Computed values

| formula | system | method | remark | result |
|---|---|---|---|---|
| Si–Si bond scission in Si(SiH$_3$)$_2$F-SiH$_3$ (Si cluster model) by aqueous F⁻ in the presence of NH$_4$⁺ | 3 extra explicit H2O, [preassociated etchant] = 1 M, associative mechanism | ωB97M-V/SMD//B3LYP-D4 | this method missed its lab check | electronic energy of the reactant complex relative to the separated reactants -59.4 kJ/mol; electronic energy of the first transition state relative to the separated reactants (Si-F forms) -17.4 kJ/mol; electronic energy of the first intermediate relative to the separated reactants (adduct) -58.4 kJ/mol; electronic energy of the second intermediate relative to the separated reactants (with the bond broken and a new group on the center) 6.8 kJ/mol; electronic energy of the third transition state relative to the separated reactants (Si-O forms and H transfer) 29.6 kJ/mol; electronic energy of the product complex relative to the separated reactants -145.5 kJ/mol |
| aqueous cleavage of the Ti-N bond of Ti(NH2)3-NHTi(NH2)3 (a cluster model of a nitrogen-rich nitride of Ti) by acid hydrolysis with H3O⁺ | explicit solvation by 3 extra waters, 1 molar etchant, hydrolytic mechanism | ωB97M-V/SMD//B3LYP-D4 | this method missed its lab check; includes the metal's uptake of water; the metal may hold too few waters; forms with a further bridge, which can be much lower, were left out | electronic energy of the reactant complex relative to the separated reactants -630.1 kJ/mol; electronic energy of the transition state relative to the separated reactants (Ti-N breaks) -579.6 kJ/mol; electronic energy of the product complex relative to the separated reactants -622.8 kJ/mol |
| low-k OSG Si-O scission by HF$_2$⁻(aq) with NH$_4$⁺(aq) (cluster model Si(CH$_3$)$_2$(OH)-OSi(OH)$_3$) | 3 extra explicit H2O, [preassociated etchant] = 1 M, associative mechanism | ωB97M-V/SMD//B3LYP-D4 | this method missed its lab check | electronic energy of the reactant complex relative to the separated reactants -65.1 kJ/mol; electronic energy of the first transition state relative to the separated reactants (Si-F forms) -8.4 kJ/mol; electronic energy of the intermediate relative to the separated reactants (adduct) -17.6 kJ/mol; electronic energy of the second transition state relative to the separated reactants (Si-O breaks and H transfer) -8.8 kJ/mol; electronic energy of the product complex relative to the separated reactants -60.1 kJ/mol |
| acid hydrolysis of the Ge–O bond in Ge(OH)$_3$-OSiH$_3$ (a cluster model of SiGe oxide) with aqueous H$_3$O⁺ | microsolvated by 6 extra waters, 1 mol/L etchant, associative route | ωB97M-V/SMD//B3LYP-D4 | this method missed its lab check; probably too high, as the hydronium must stay beside the bond | electronic energy of the reactant complex relative to the separated reactants -57.6 kJ/mol; electronic energy of the first transition state relative to the separated reactants (Ge-O forms) -35.1 kJ/mol; electronic energy of the first intermediate relative to the separated reactants (adduct) -45.5 kJ/mol; electronic energy of the second transition state relative to the separated reactants (2 H transfers) -25.3 kJ/mol; electronic energy of the second intermediate relative to the separated reactants (adduct) -30.2 kJ/mol; electronic energy of the third transition state relative to the separated reactants (Ge-O breaks and 2 H transfers) -17.7 kJ/mol |
| aqueous reaction in which the ClO⁻ anion oxidizes the silicon–germanium bond of the SiGe model cluster SiH(GeH$_3$)(OH)-GeH$_3$ | etchant conc. 1 M, single-step oxidation, 3 added explicit H₂O | ωB97M-V/SMD//B3LYP-D4 | this method missed its lab check | electronic energy of the reactant complex relative to the separated reactants -48.9 kJ/mol; electronic energy of the transition state relative to the separated reactants (Si-O forms, Ge-O forms, Si-Ge breaks and O-Cl breaks) -32.4 kJ/mol; electronic energy of the product complex relative to the separated reactants -495.5 kJ/mol |